Simulation summary

According to GGA-PBEsol, AsRu2S2Sb in P21, #4 has a ΔE_mix vs. P21 RuAsS and P21 RuSbS of 8.389 meV atom⁻¹.